aqueous [AsO2(HO2)(OH)]⁻, tetrahedral, singlet, ligand bound by 1 O, protonated at O; ligand, in any protonation state: peroxide by B3LYP-D4/C-PCM with no outer waters → r(O–H) for the most positive H 0.976 Å, zero-point vibrational energy (ZPVE) 94.4 kJ mol⁻¹, CN_As 4
a shorted capacitor of wurtzite Al0.67Sc0.33N (0001) between Ta-ended TaC(111) electrodes, 8 cation planes thick, ordered alloy with zigzag chains of the rarer cation, rock-salt TaC strained to fit the film, abrupt single-domain model by PBEsol on r2SCAN+rVV10 geometries (remark: the same calculation in HSE06 missed its lab check; carriers spilled into the film in r2SCAN+rVV10, so barriers and fields reflect a pinned band edge, not the interface) → conduction-band offset from the electrode Fermi level (P away from the interface) 0.68 eV, electron Schottky barrier height with polarization pointing toward the interface -0.43 eV, hole barrier height for polarization directed away from the interface 1.75 eV, depth of the valence-band maximum below the electrode Fermi level (P toward the interface) 2.87 eV
the Si vacancy on Si-terminated fluorite NiSi2(311), ideal cut, lowest-energy termination by r2SCAN + transition-state theory with r2SCAN vibrations (remark: this method missed its lab check on pure metals' adatoms; a lower form of the defect may exist; this ideal face wouldn't be stable in equilibrium) → log10 of the defect diffusion coefficient along [0-11] in cm²/s at 300 °C -9.2
AlHF on Rh(111) by rev-vdW-DF2 (remark: this method missed its lab check; a bond is so stretched that an adsorbate may be little more than its pieces) → formation energy relative to Al(s) and HF(g) -3.56 eV
cubic Ta [Im-3m, #229], in shear on (112) along [11-1], other stresses relaxed by r²SCAN → bond length d of the most stretched Ta–Ta pair at a shear strain of 45.5% 3.750 Å
bare copper(111), reaction C4H10O3P* → C4H9* + HO3P* at a full inhibitor layer of butylphosphonic acid (bound by BuPO3H2 → PC4H10O3* + ½ H2; 5.4 per nm²), 1.48 nm² cell by r2SCAN+rVV10 (remark: this method missed its lab check on layers' densities and losses; other bonds change too; the products may lie far above their lowest places) → energy change of reaction, with the products still adsorbed 2.73 eV
β-Si3N4(0001) functionalized with NH2 at 6.0/nm² and NH at 6.0/nm², band of the antisymmetric Mo-F stretch of F bonded to Mo (mixed with the wag of NH2 bonded to Si; motion of the slab's own bonds; 5 modes per cell) at the reacting site before the step N-MoF5* + N2H4 → N-MoF4(NHNH2)* + HF (earlier: MoF6 binds at N-H and loses F as HF; one surface proton had also moved), 1.5 nm² cell by r2SCAN+rVV10 (remark: such values missed their lab check in r2SCAN+rVV10; less sure, as it couples to atoms that were held) → lower end of the band's harmonic frequency range 527 cm⁻¹, harmonic wavenumber of the highest mode in the band 617 cm⁻¹, harmonic vibrational frequency for an electric field normal to the surface 573 cm⁻¹, ω_harm (E ∥ surface) 545 cm⁻¹
elementary step CCHCHCO* + * → CCHCHC* + O* on Ni(111) by harmonic transition-state theory on r2SCAN+rVV10//rev-vdW-DF2 (remark: the same calculation in rev-vdW-DF2 missed its lab check on barriers) → log10 of the rate constant of the forward reaction in s⁻¹ at 200 °C 2.1, log10 of the rate constant of the forward reaction in s⁻¹ at 300 °C 4.0, log10 of the rate constant of the forward reaction in s⁻¹ at 400 °C 5.3, 300 °C reverse rate constant per site at unit coverages, log10(k/s⁻¹) 0.6
thermal ALD of CuAl2 on Al-terminated θ-CuAl2(001) from [Cu(Me-amd)]2, then Al(C2H5)3, doses: 10 Pa for 2 s then 100 Pa for 10 s, with 5 s purges, Me-amd: N,N'-dimethylacetamidinate by a mean-field microkinetic model on optB88-vdW//rev-vdW-DF2 (worse than guessing on published processes) (remark: this model missed its lab check; growth from the precursor alone may be false; the precursor already loosens a ligand as it lands; the model has no sink for the precursor's carbon, so any that stays limits growth; saturation is unsure, as dense layers rebuild the surface; no growth of CuAl2, with solid C favoured; that may be false, as this functional puts deposition too far uphill) → net GPC (Al, 200 °C) 0.00 atoms/nm², net GPC (Cu, 200 °C) 0.00 atoms/nm²
gas-phase reaction Hf(iBu)4 → Hf(iBu)3 + iBu by PBE0-D3(BJ) → Hf-L bond length in the reactant (L = leaving ligand, bound through C) 2.210 Å, total Wiberg-Mayer bond order to the leaving ligand 0.85, relaxed force constant of the dissociating bond 181 N/m, Bader fragment charge of the leaving ligand before dissociation -0.56 e, electronic dissociation energy to frozen fragments 378 kJ mol⁻¹
a Si dangling bond (backed by two N and one O) with added OH near the interface of Si4O5N2 on Si(001), 1.9 Å into the amorphous Si4O5N2 from interface 1 by HISS (remark: one site in one model; the site was built around H, so may be tight; a lower structure may be missing; not checked against measurements) → OH binding energy (positive = bound) vs. the free radical, charge state 0 before and after 5.73 eV, binding energy (positive if bound) relative to a free OH radical (Fermi level at the VBM of Si) 4.44 eV, binding energy (positive if bound) relative to a free OH radical (Fermi level at mid-gap of Si) 5.15 eV, binding energy (positive if bound) relative to a free OH radical (Fermi level at the CBM of Si) 5.73 eV
aqueous [Co(C2H4N4)(H2O)5]²⁺, octahedral, quartet, ligand bound by 1 ring N, protonated at ring N; ligand, in any protonation state: 3-amino-1,2,4-triazole by B3LYP-D4/C-PCM with no outer waters → r(O–H) for the most positive H 0.971 Å, zero-point vibrational energy (ZPVE) 528.4 kJ mol⁻¹, CN_Co 6
Y-doped wurtzite Al0.83Sc0.17N with Y on 16.7% of cation sites, stress-free, one quasi-random Al32Sc8Y8N48 cell, single domain by PBEsol (remark: not checked against measurements) → stiffness coefficient C11 263 GPa, stiffness coefficient C12 141 GPa, stiffness coefficient C13 124 GPa, stiffness coefficient C33 201 GPa, stiffness coefficient C44 84 GPa
an isolated pair of neutral Li and Hg atoms, lowest electronic state found, positive if the Hg end is positive by scalar-relativistic r2SCAN → electric dipole moment μ(r = 1.5 Å) -2.68 D, electric dipole moment μ(r = 1.6 Å) -2.68 D, electric dipole moment μ(r = 1.8 Å) 1.10 D, electric dipole moment μ(r = 2 Å) 0.44 D, electric dipole moment μ(r = 2.2 Å) -0.03 D, electric dipole moment μ(r = 2.4 Å) -0.35 D
amorphous HfO2 with 6.7 OH groups/nm², F atom (bonded to W) of intact adsorbed WF6, coverage 0.84 per nm² by HSE06 ΔSCF on r2SCAN+rVV10 geometries (remark: not checked against measurements; one small patch, and a learned potential made the glass; partly dissociated, with a bond stretched by over 18%; a bond of the surface opens) → F 1s XPS chemical shift referenced to the F atom bonded to W in the free WF6 molecule -4.31 eV
O2 molecule at an interstitial site in amorphous InGaZnO with an In:Ga:Zn ratio of 1:1:4, at a site beside a void where it rests at charge 0 as a triplet O2 molecule, with O bonded to Zn at 2.48 Å, and O bonded to no metal, Fermi level at the conduction band minimum, against O2 gas by HISS (remark: a learned potential made the glass; not checked against measurements, and a related check on crystals missed; without dispersion; one site in one model) → formation energy in charge state 0 0.99 eV, formation energy in charge state -1 -0.11 eV, formation energy in charge state -2 -1.15 eV
ferroelectric Pca2_1 Hf0.5Zr0.5O2(001) film sandwiched between Mo(110) electrodes under short-circuit conditions, 8 cation planes thick, ordered alloy, bcc Mo strained to fit the film, abrupt single-domain model, polarization counted from cubic fluorite, with 1 O removed for each outermost cation at its top interface, polarized away from the top interface by LDA on r2SCAN+rVV10 geometries (remark: the same calculation in HSE06 missed its lab check) → conduction-band offset from the electrode Fermi level (P away from the interface) 1.10 eV, electron Schottky barrier height with polarization pointing toward the interface 1.25 eV, hole barrier height for polarization directed away from the interface 2.88 eV, depth of the valence-band maximum below the electrode Fermi level (P toward the interface) 2.74 eV
clean InP(110), surface In atom (bonded to 3 P, and to Cl of the adsorbate; 0.2 Å below the adsorbate-free surface's top heavy atom) beside reacted Cl2 (split into Cl (on In) and Cl (on P)), coverage 0.68 per nm² by HSE06 ΔSCF on r2SCAN+rVV10 geometries (remark: its lab check passed, but had no case like this; other products may be lower) → In 3d5/2 core-level shift with respect to the substrate line 0.01 eV
fluorinated hexagonal wurtzite (P6_3mc) ZnO(10-10) with 11.9 F/nm², ligand transfer F* + Zn(C2H5)2 → C2H5* + ZnF(C2H5), which hands C2H5 to a top Zn atom (originally bonded to 4 F and 1 O), 1.34 nm² cell by HSE06-D3(BJ)//r2SCAN+rVV10 (remark: r2SCAN+rVV10 missed its lab check on barriers; its electronic state is in doubt; other bonds change too; the saddle may be that of another motion; the surface is metastable, as it has a lower form) → forward activation barrier starting from the adsorbed reactant 0.19 eV, overall barrier including desorption (largest rise from any state to a later one) 0.90 eV
monoclinic (P21/c) HfO2 with Mg on 3.12% of the cation sites and compensating vacancies on 1.56% of the O sites, clamped to the polar phase's (001) plane at +2% biaxial strain, in its own lowest orientation, one quasi-random Hf31MgO63 cell by HSE06 on r2SCAN+rVV10 geometries (remark: not checked against measurements) → calculated E_gap (counting any defect levels) 5.60 eV
substitutional C at a site 0.7 Å below the Ru(10-10) surface, C relaxes off the site by r2SCAN+rVV10 on rescaled rev-vdW-DF2 geometries (remark: the same calculation in rev-vdW-DF2 missed its lab check on pure metals) → formation energy of substitutional C at the Ru site with respect to CH4(g) − 2 H2(g) and Ru(s) 3.02 eV, segregation energy relative to the equivalent site 4.6 Å below the surface (negative if this site is favored) -1.80 eV
bare tungsten(110), reaction [C6H13S]* + HfCp(NMe2)3 → NMe2* + [C6H13S]Hf(C5H5)(NMe2)2 (HfCp(NMe2)3 = (cyclopentadienyl)tris(dimethylamido)hafnium) at a full inhibitor layer of hexanethiol (bound by HexSH → C6H13S* + ½ H2; 6.1 per nm²), 1.48 nm² cell, gas at 10 Pa by transition-state theory on optB88-vdW//r2SCAN+rVV10 (remark: not checked against measurements; from a constrained structure, not a true saddle; the final products' energy is unknown; with estimated vibrations) → log10 of the net turnover frequency in s⁻¹ at 150 °C, neglecting competing reactions -174.2, log10 of the net turnover frequency in s⁻¹ at 250 °C, neglecting competing reactions -142.3, log10 of the net turnover frequency in s⁻¹ at 350 °C, neglecting competing reactions -120.6
the reaction cyclo[CCHCHCHCH]* → CHCHCHCHC* on Mo(321) by harmonic transition-state theory on rev-vdW-DF2 (remark: this method missed its lab check on barriers; the barrier may be far too high, as the path may not begin at the reactant's lowest pose) → log10 of the rate constant of the forward reaction in s⁻¹ at 200 °C 3.4, log10 of the rate constant of the forward reaction in s⁻¹ at 300 °C 5.1, log10 of the rate constant of the forward reaction in s⁻¹ at 400 °C 6.3, log10 kr (s⁻¹) for the reverse reaction at 300 °C -0.6
one Mo atom on a free-standing InSe monolayer missing one Se atom from its upper face by r2SCAN+rVV10 (remark: this method missed its lab check; the highest hop lies on one face, not in the crossing) → transition-state energy relative to the isolated atom, for passage through the sheet -1.33 eV, ETS for penetration vs. bulk Mo 4.66 eV, transition-state energy for passing through the sheet, relative to an adatom on the pristine sheet -0.45 eV